| crystal | symmetry | system | method | result | experimental value |
|---|---|---|---|---|---|
| Fe1 H1 Se2 | Pnnm, No. 58 | -1% biaxial strain parallel to (001) | PET-OMat-S (machine-learned potential) | energy relative to the unstrained cell 2.450 meV/atom; mean in-plane stress, positive in tension -2.869 GPa | - |
| B6 Ba1 | Pm-3m, No. 221 | - | GGA-PBE | density 4.287 g/cm³; mean distance to the nearest neighbour 1.956 Å; lattice constant a 4.278 Å; mean distance from the Ba site to its 24 nearest neighbours 3.150 Å | density = 4.36 g/cm³ (cubic, 289 K), a = 4.28 Å (CaB6 type, X-ray diffraction) |